DFT results

Compound; Space group; System; Method; Result
trigonal Al6P2AsSb3; P3m1; (11-20) biaxial strain, ε∥ = +3%, ε⊥ = 0; r2SCAN+D3(BJ); "E_strained − E_unstrained 22.36 meV per atom; average in-plane stress (σxx + σyy)/2 (tensile > 0) 4.517 GPa"
zinc-blende CoN; -; -4.5% [110] uniaxial strain, lateral dimensions fixed; PET-OMAD-S (machine-learned potential); "E_strained − E_unstrained 20.22 meV per atom; uniaxial stress σ (positive in tension) -16.16 GPa"